Calculated properties

B1 H5 N1 O9 P2 V1 in P21/c by r2SCAN+U => average net Bader charge per N atom -1.17 e, average net Bader charge per H atom 0.53 e, average net Bader charge per V atom 2.06 e, average net Bader charge per B atom 2.45 e, average net Bader charge per P atom 3.89 e, average net Bader charge per O atom -1.53 e
ordered Zr0.5Ti0.5Si in Pmn21 by DFT (r2SCAN) => N_4d(EF) of Zr in states/(eV·Zr atom) 0.33, N_3d(EF) of Ti in states/(eV·Ti atom) 0.47, N_3p(EF) of Si in states/(eV·Si atom) 0.052
Bi2 Ni1 O6 Tc1 in P21/c by r2SCAN+U => E above hull 32 meV atom⁻¹, ρ_calc 9.07 g/cm^3, SOC-corrected formation energy -1.345 eV per atom
B1 In2 O12 P3 in P63/m by DFT (r2SCAN) => ab-plane effective electron mass 0.62 m_0, electron m* (∥ c) 0.50 m_0
Mn2Os(CN)6 in P-31m by DFT (r2SCAN) => total magnetic moment per atom 0.0 μB per atom
Ba2 Cl1 I1 Se1 in P3m1 by r2SCAN+rVV10 shifted to the HSE06 gap => lowest photon energy with direct absorption coefficient α_dir ≥ 1 μm⁻¹ 4.03 eV, calculated onset–gap separation (E_onset − E_gap) 0.10 eV, lowest photon energy with direct absorption coefficient α_dir ≥ 10 μm⁻¹ 4.21 eV, absorption coefficient at 589 nm from direct transitions 0.00 per μm, theoretical maximum power conversion efficiency of a 0.5 μm thick solar cell from direct absorption 0.0 %
La1 Mn1 Ni2 in R-3m by DFT (r2SCAN) => plasma energy ħω_p 3.10 eV, root mean square (RMS) electron velocity on the Fermi surface 3.46 ×10⁵ m/s, ρ0 × λ 18.8 ×10⁻¹⁶ Ω m², smallest intraband plasma frequency 2.44 eV, maximum plasma energy ħω_p 3.38 eV, ρ × λ (best axis) 16.1 ×10⁻¹⁶ Ω m²
Ti2FeIr2CuAl2 in P-4m2 by DFT (r2SCAN) => mean local plus induced spin moment per Fe atom 1.16 μB
ordered Zr0.5Ti0.5Nb2 in P2/m by DFT (r2SCAN) => 450 nm reflectance 55 %, 550 nm reflectance 58 %, 633 nm reflectance 65 %, 650 nm reflectance 66 %
C11H13N5O6 in P-1 by r2SCAN+rVV10 => average net Bader charge per C atom 0.27 e, average net Bader charge per H atom 0.22 e, average net Bader charge per O atom -0.58 e, average net Bader charge per N atom -0.46 e
Cu1 Ga6 La1 in P4/mmm by DFT (r2SCAN) => ΔEf -0.4 eV per atom
Cu1 Ge2 La2 in C2/m by DFT (r2SCAN) => V/N 24 Å³/atom